Simulation summary

Ga7P2As3Sb2 [Cm, no. 8] | hybrid DFT (HSE06) | calculated smallest valence-to-conduction band gap at the same k-point: 0.940 eV
Al2GaIn2Sb5 [I-4m2, no. 119] | B3LYP | calculated band gap Eg: 1.09 eV
Hg2Sn2SeTe3 [R-3m, no. 166] | MS-B86bl (remark: doubtful: it includes the strain energy of another functional's geometry) | formation energy per atom: -0.15 eV per atom
L12 Fe3Ga [Pm-3m], +1% uniaxial strain along [110] | hybrid DFT (HSE06) | calculated band gap Eg: 0.00 eV
GeAs2Te4 [R-3m, no. 166], R-3m ordering, 20% unlike pairs | r2SCAN+rVV10 | density of states N(E) averaged over approximately EF ± 0.4 eV: 0.174 states/eV per atom | energy measured from that of the R-3m ordering with an unlike-pair fraction of 40%: -7.763 meV per atom
Pb4SnSe5 [R-3m, no. 166], uniaxial strain ε = +1.2% along [1-100] | DFT (r2SCAN) | energy difference ΔE with respect to the unstrained lattice: 0.748 meV per atom | uniaxial tensile stress (negative in compression): 0.710 GPa
CO2 [P4_2/mnm, no. 136], at p = 4 GPa | DFT (LDA) | softest optical mode frequency at q = 0 (negative if unstable): 163.0 1/cm
CdAgCsSe2 [I-4m2, no. 119] | DFT (PBEsol) (remark: without LO-TO splitting) | highest-frequency Γ mode without LO–TO splitting: 162 1/cm
Ge3Si4C3 [R3m, no. 160], at p = 4.5 GPa | PET-OMat-S (machine-learned potential) | average volume per atom: 14.6 Å^3/atom
Ca7Bi3O2 [I4/mmm], +2.4% biaxial strain in the (001) plane, other dimensions held | HSEsol | calculated band gap Eg: 0.00 eV
Ag2MgSiTeSe3 [Cc, no. 9] | vdW-DF-C09 | density of states N(E) averaged over approximately EF ± 0.4 eV: 0.376 states/eV per atom
pyrochlore Sc2Si2O7, +6.75% [001]/[110] shear strain | DFT (r2SCAN) | energy difference ΔE with respect to the unstrained lattice: 19.04 meV per atom | shearing stress: 9.797 GPa
AgPt2 [I4/mmm, no. 139] | PET-OMat-S (machine-learned potential) | second-order elastic constant C44: 57.80 GPa | νH: 0.365 | longitudinal acoustic velocity (polycrystalline average): 3.797 km s⁻¹ | transverse wave speed cT in a polycrystalline solid: 1.753 km s⁻¹ | θD from elastic constants: 232.3 K
Mo6HfP4 [P-6m2, no. 187], at p = 6 GPa | MACE-MPA-0 (machine-learned potential) | average volume per atom: 14.1 Å^3/atom
Ag2KPCl6 [R3, no. 146] | DFT (LDA) (remark: doubtful: it includes the strain energy of another functional's geometry) | formation energy per atom: -0.89 eV per atom
YHfNi2 [P4/mmm] | SOGGA | formation energy per atom: -0.40 eV per atom
Rh5Hf [Cmmm, no. 65], at p = 2 GPa | DFT (r2SCAN) | longest Hf bond length in the first coordination shell: 2.783 Å | volumetric change: -0.782 %
Cu2Ni [Cmmm, no. 65] | DFT (r2SCAN) | formation energy per atom: 0.04 eV per atom
ZnWSi2 [I-4m2, no. 119] | DFT (r2SCAN) | density of states N(E) averaged over approximately EF ± 0.2 eV: 0.563 states/eV per atom | ⟨vF⟩: 4.583 10⁵ m/s
CdCo2RhSc4 [R-3m, no. 166] | DFT (PBEsol) | average volume per atom: 16.6 Å^3/atom
VRu2TiN4 [P3m1] | DFT (r2SCAN) | average volume per atom: 9.7 Å^3/atom
Pd7Cd [Fm-3m] | hybrid DFT (HSE06) | softest optical mode frequency at q = 0 (negative if unstable): 91.34 1/cm
Ge3SeTe2 [P3m1, no. 156] | vdW-DF-C09 | softest optical mode frequency at q = 0 (negative if unstable): 67.61 1/cm
Ga3La4 [R-3, no. 148] | DFT (r2SCAN) | crystal density: 6.485 g/cm³ | nearest-neighbor distance averaged over all atoms: 3.190 Å | unit cell dimension a: 14.12 Å | unit-cell parameter c: 6.806 Å | average nearest-neighbor distance at the 14-coordinate Ga site: 3.588 Å